DFT results

AlGa2AuAs2Te2(001) (space group P-4m2)
functional: r²SCAN+rVV10
E_surf: 0.3 J/m²

Pt-Cu-In compound Pt2CuIn (space group P4/mmm), (110) facet
functional: r2SCAN
E_surf: 1.6 J/m²

Ni6Zn2C (nickel zinc carbide) (space group P4/mmm), (112) facet
functional: r2SCAN
E_surf: 2.1 J/m²

TlCd2O5B(111) (space group Pbam)
functional: r2SCAN
E_surf: 0.8 J/m²

Cu15O16 (copper oxide) (space group C2/m), (100) facet
functional: r2SCAN
E_surf: 0.2 J/m²

half-Heusler CoTiSb(111), without spin polarization
functional: r²SCAN+rVV10
remark: may be polar
E_surf: 2.2 J/m²

Hf3N4 (hafnium nitride) (space group Cmcm), (130) facet
functional: r2SCAN
E_surf: 1.8 J/m²

Ti2OsIr2Ge2 (titanium osmium iridium germanide) (space group I-42d), (103) facet
functional: r2SCAN
remark: may be polar
E_surf: 2.2 J/m²